| Compound | Symmetry | System | Functional | Electron work function [eV] |
|---|---|---|---|---|
| Sr3Mg2In9 | Immm | (001) surface | DFT-r2SCAN | 3.41 |